A Cr_{In} center in wurtzite InN [P6_3mc, #186] (1 in 24) was studied in HSE06+SOC, where its maximum site-projected spin moment equals 2.070 μ_B and its maximum absolute m_orb over all atomic sites equals 0.041 μ_B.
A Cr_{Al} center in cubic MnAl12 [Im-3, #204] (1 in 24) was studied in SCAN, where its maximum site-projected spin moment equals 3.372 μ_B.
A Ga_{Mn} center in a sheet of VMn3Te8 (1 in 9) was studied in r²SCAN+rVV10, where its maximum site-projected spin moment equals 3.619 μ_B.
tetragonal NiTaO4 [I4_1md, #109] was studied in HISS, where its maximum site-projected spin moment equals 1.061 μ_B.